Calculations on a C atom (in C2H6GaO; bonded to 3 H and C) of the adsorbed product of the step O-GaEt2* + H2O → O-GaEt(OH)* + C2H6 (earlier: GaEt3 binds at O-H and loses Et as C2H6) on amorphous InGaZnO4 with 6.9 OH per nm² (coverage 0.86 per nm²) with r2SCAN ΔSCF on r2SCAN+rVV10 geometries (remark: not checked against measurements; one small patch, and a learned potential made the glass; the surface is metastable, as it has a lower form; the product may have lower forms) yield a C 1s binding energy shift relative to C bonded to 3 H and C in gas-phase GaEt3 of -0.76 eV and an initial-state part of the C 1s shift (relative to C bonded to 3 H and C in gaseous GaEt3) of -0.05 eV.
Calculations on an O atom (neighbours Ga at 1.81 Å (which has 4 O), Zn at 1.92 Å (4 O), Ga at 1.95 Å (5 O)) in amorphous oxide of Ga and Zn in the atomic ratio 1:1 (pristine structure from quench run 4, 1 eV line broadening, absolute energy scale set by the measured peak of ZnO) with LAK with a full core hole on r2SCAN geometries (remark: not checked against measurements; a learned potential made the glass) yield a cross section at the 1st of 5 maxima in the O K-edge NEXAFS spectrum of 0.96 Mb, an O K-edge absorption cross section at the 2nd of 5 peaks of 0.90 Mb, a σ$_{peak}$ (O K-edge XAS, peak 3 of 5) of 0.80 Mb, an O K-edge NEXAFS peak height (absolute cross section, 4th of 5 peaks) of 0.39 Mb and an O K-edge NEXAFS peak height (absolute cross section, 5th of 5 peaks) of 0.40 Mb.